Q: What does HSE06 give for Ga on In's site next to N on O's site in bixbyite In2O3 (Ia-3) (charge +3, spin 1, on the In site with 6 O at a mean 2.19 Å, about C1 symmetry, nucleus: Ga with 4 O at 1.89 to 1.97 Å and 1 N at 2.06 Å, part of the defect, 2.06 Å from the atom with the most spin) (remark: the ground state is unsure; the isotropic part lacks core polarization)?
A: The gallium-69 contact hyperfine constant is 60.5 MHz and the Ga-69 dipolar hyperfine constant A_dip (A∥ = A_iso + 2A_dip) is 12.9 MHz.

Q: What does ωB97M-V/SMD//B3LYP-D4 give for the first transition state in the aqueous cleavage of the Si-O bond of Si(OH)2-O in the ring Si(OH)2O(SiH2O)4 (a cluster model of SiO2) by F⁻ with NH4⁺ (3 further explicit waters, etchant at 1 mol/L, its parts already together, associative path; at this point: Si-F forms)?
A: The Wiberg bond order (WBO) of the silicon–oxygen bond to the leaving group is 0.62, the intrinsic atomic orbital (IAO) charge on the Si center is 1.90 e, the IAO-derived partial atomic charge on the O being displaced is -1.03 e and the Wiberg bond index of the forming Si–F bond is 0.21.

Q: What does r²SCAN+rVV10 give for a regular Al-O bond in the near-interface region of SiO2 on the polar surfaces of Al0.25Ga0.75N (0.1 Å into the amorphous SiO2 from interface 1, the metal face, (0001), of Al0.25Ga0.75N against SiO2, total charge 0, reaction: Al-O + H2 → Al-H + H-O) (remark: one path at one site in one model; the reactants have a lower arrangement; not checked against measurements)?
A: The forward energy barrier is 0.60 eV and the ΔE = E_final − E_initial is 0.55 eV.

Task: estimate the r²SCAN+rVV10 result for the reaction O-Mn(C5H5)* + H2S → O-Mn(SH)* + CpH (co-reactant's ligand exchange; following O-H* + MnCp2 → O-Mn(C5H5)* + CpH; the grafted Mn is bonded to one O and one OH of the surface) on α-cristobalite SiO2(101) with 4.9 Q3 silanols (single Si-OH) per nm² (1.63 nm² surface cell) (remark: the reference surface isn't in its lowest form; the reference surface relaxed to a lower form).
Answer: Bader charge on the reacting Mn atom in the transition state 1.40 e, Bader charge on the reacting S atom in the transition state -0.35 e and Bader charge on the reacting H atom in the transition state 0.23 e

Q: What does HSE06 give for a complex of Te replacing P and a vacancy on the P sublattice in cubic gallium phosphide (charge +1, spin 1/2, about C1 symmetry, nucleus: P with 4 Ga at 2.35 to 2.38 Å, 2.38 Å from the atom with the most spin) (remark: this charge is never the stable one; the isotropic part lacks core polarization)?
A: The ³¹P isotropic hyperfine interaction a_iso is 88.0 MHz and the dipolar ³¹P hyperfine coupling T (A∥ = A_iso + 2T) is 14.5 MHz.

Q: What does HSE06 give for N on O's site next to P on Si's site in HfSiO4 (I41/amd) (charge -1, spin 1/2, about C1 symmetry, nucleus: Si with 4 O at 1.61 to 1.63 Å, 3.65 Å from the atom with the most spin) (remark: this charge is never the stable one)?
A: The net spin within the atom's Voronoi cell is 0.008 electrons, the integrated p spin density inside the atomic PAW sphere is 0.003 electrons and the d-projected spin magnetization within the atom's PAW sphere is 0.002 electrons.

Q: What does r²SCAN+rVV10 give for the reaction Si-O + NH3 → Si-NH2 + H-O of one molecule with one Si-O bond in amorphous Y2Si2O7 (at one 1.61 Å bond picked for a low transition state, with the attacked Si bonded to 4 O, and the leaving O to 1 Si and 2 Y at angles of 120° and 130° to the bond, in the product) (remark: a learned potential made the glass; other bonds change too; the attacked bond doesn't fully break)?
A: The net atomic charge on the attacked Si (Bader) is 3.22 e, the QTAIM charge of the leaving O atom is -1.46 e, the q_Bader(N of the molecule) is -1.63 e and the net atomic charge of the transferred H from Bader analysis is 0.63 e.

Task: estimate the rev-vdW-DF2//r²SCAN+rVV10 result for the reaction O-H* + SiH3(NiPr2) → O-SiH3* + HNiPr2 (first ligand exchange) on GaN(0001), with OH on three in four of the top Ga atoms and H2O on the rest (1.05 nm² surface cell) (remark: r2SCAN+rVV10 missed its lab check on barriers; other bonds change too; the polar slab has an unscreened field).
Answer: ΔE‡ (from an intermediate) 0.30 eV, relative energy of the transition state (zero = separated reactants) -0.15 eV, backward barrier from the adsorbed products 0.73 eV and overall barrier height, largest energy difference between any state and a later, higher one, counting desorption 0.36 eV

Q: What does LAK on r²SCAN geometries give for an O atom (bonded to 1 In and 2 Ga at 1.89 to 2.10 Å) in amorphous In-Ga oxide (In:Ga = 1:1) (defect-free, quenched sample 6) (remark: such values missed their lab check; a learned potential made the glass)?
A: The ¹⁷O quadrupole coupling C_Q (eQV_zz/h) is 5.58 MHz.

Task: estimate the r²SCAN on HSE06 geometries result for Si on Zr's site next to a vacancy of O in monoclinic ZrO2 (P21/c) (charge +1, spin 1/2, on the O site with 3 Zr at a mean 2.09 Å, about C1 symmetry, nucleus: O with 1 Si at 1.68 Å and 2 Zr at 2.20 to 2.24 Å, 3.78 Å from the atom with the most spin) (remark: this charge is never the stable one; in a test radical the isotropic part was over 25% off the all-electron value).
Answer: a_iso(¹⁷O) -5.32 MHz and axial component of the ¹⁷O hyperfine tensor, (A∥ − A_iso)/2 -1.50 MHz

Task: estimate the r²SCAN result for an H atom (neighbours Zn at 1.62 Å (which has 3 O), Zn at 1.77 Å (4 O); nearest O at 2.56 and 2.58 Å) at an O vacancy with one H 2.6 Å away (charge -1; as H on metal; the missing O was bonded to 2 In and 2 Zn; the metals nearest to the vacant site are In at 1.6 Å, In at 2.0 Å, Zn at 2.2 Å, Zn at 2.3 Å and Ga at 3.4 Å) in amorphous InGaZnO4 of low density (5.24 g/cm³) (remark: such values missed their lab check, which had only other elements; a learned potential made the glass; metals trap two of the electrons, and in HSE06 such forms are almost never as stable as charge +1).
Answer: ²H C_Q 0.047 MHz and asymmetry ηQ of the quadrupole coupling tensor 0.64

Q: What does transition-state theory on PBEsol with r²SCAN+rVV10's prefactor give for a single Si atom adsorbed on Mo(211) (remark: the same calculation in r2SCAN+rVV10 missed its lab check on barriers)?
A: The single-path hopping rate in the most favourable direction at 25 °C is 950 s⁻¹, the single-path hopping rate in the most favourable direction at 100 °C is 84000 s⁻¹, the single-path hopping rate in the most favourable direction at 250 °C is 1.4e+07 s⁻¹ and the single-path hopping rate in the most favourable direction at 400 °C is 2.4e+08 s⁻¹.

Q: What does RPBE//rev-vdW-DF2 give for the reaction AlH3(N(CH3)3)* → AlH3* + N(CH3)3* on Al/Sc-terminated Al3Sc(111) precovered with 2.5 (MeCp) per nm² (2.03 nm² cell) (remark: the surface itself rearranges; the layer rearranges into a higher form than its reference, and a lower one may exist; may include a further rebuilding of the surface; it binds differently on the clean surface; the clean surface's cell may differ in width)?
A: The change in apparent activation energy relative to the clean surface, both measured from the gas phase is 1.07 eV.

Task: estimate the HISS result for substitutional hafnium (Hf_Zn) near the interface in an amorphous HfO2-on-InGaZn4O7 stack, both layers amorphous (7.0 Å from interface 1 in a-InGaZn4O7, coordinated by 4 O) (remark: one site in one model; shallow levels aren't counted).
Answer: stable charge state across the a-InGaZn4O7 band gap 2 e

Q: What does HSE06-D3(BJ)//r²SCAN+rVV10 give for the reaction O-H* + O-Zr(NEtMe)3* → (O)2Zr(NEtMe)2* + HNEtMe (later ligand exchange; following O-H* + Zr(NEtMe)4 → O-Zr(NEtMe)3* + HNEtMe; the grafted Zr is bonded to one O and two OH of the surface) on hydroxylated α-Al2O3(0001), with 15.3 bridging OH per nm² (1.37 nm² supercell) (remark: r2SCAN+rVV10 missed its lab check on barriers; the path ends above the lowest product, and the step's own rise may be far lower)?
A: The largest energy rise from any state to any later state along the reaction coordinate, including product desorption is 0.90 eV.

Task: estimate the PBEsol on rescaled r²SCAN geometries result for one boron atom introduced into the amorphous TaN structure (in one cell, at the highest saddle of the easiest endless path, with nearby atoms N 2.03, Ta 2.08, Ta 2.13, Ta 2.26, Ta 2.27, Ta 2.28, Ta 2.53 Å away, without zero-point energy) (remark: not checked against measurements; a most stable site has a host atom moved to another place, and a lower one may have been missed; for H in metallic glasses such barriers are mostly above the measured ones; a learned potential made the glass).
Answer: diffusion energy barrier 3.53 eV